Simulation summary

We ran r2SCAN on BaTb₂Se₄ (Pnma) (remark: 4f moments left out) and found that its net magnetization is 0.0 μB/atom.
We ran r2SCAN on VBO₄ (I4₁/amd) and found that its net magnetization is 0.0 μB/atom.
We ran r2SCAN+U on Co8(IO3F)(SO4)7 (Cm) and found that its net magnetization is 0.0 μB/atom.
We ran HSE06 on SrCu2TiO4 (P-1) and found that its net magnetization is 0.0 μB/atom.
When GdTiNbO₆ (Pnc2) is calculated with r2SCAN, the net magnetization is 0.0 μB/atom.
When AgUO₂(BO₃) (Pbcm) is calculated with r2SCAN, the net magnetization is 0.0 μB/atom.
When Mg₃HgSn₂Se₈ (C2/m) is calculated with r2SCAN+rVV10, the net magnetization is 0.0 μB/atom.
We ran r2SCAN on MgAl2O4 (P213) and found that its net magnetization is 0.0 μB/atom.
We ran r2SCAN on BaY₃Pt₄ (Pmmn) and found that its net magnetization is 0.0 μB/atom.
We ran r2SCAN on BaBeSi (P4/nmm) and found that its net magnetization is 0.0 μB/atom.
When La₇Ni₈InO₁₆(O₂)₈ (P1) is calculated with r2SCAN+U (remark: the magnetic order is undecided), the net magnetization is 0.1 μB/atom.
We ran r2SCAN+D4 on ZnTa₂F₁₂ (R3̄) and found that its net magnetization is 0.0 μB/atom.
When La3TaS7 (P63) is calculated with r2SCAN, the net magnetization is 0.0 μB/atom.
When Cs₂Hf₄Ta₂N₉ (C2/m) is calculated with r2SCAN+rVV10, the net magnetization is 0.0 μB/atom.
We ran HSE06 on Rb₂SrO₂ (Pbcn) and found that its net magnetization is 0.0 μB/atom.
When Mg₁₅Ni₁₆PdO₃₂ (I4/mmm) is calculated with r2SCAN+U, the net magnetization is 0.0 μB/atom.